Calculated properties

| compound | system | theory | remark | E$_{seg}$ at the most stable segregation site, relative to a substitutional site in bulk CoSi$_2$ (negative if bound) [eV] |
|---|---|---|---|---|
| Sb substituting for Si at the coincidence interface of Si-terminated CoSi2(111) with Ta-terminated WC-type TaN(0001) | one solute atom per 0.86 nm², matched at 7:12 surface cells, rotated by 10.9°, TaN strained by -2.2% and -2.2% | RPBE | not checked against measurements; an idealized interface, with no sites tried inside the TaN | -0.30 |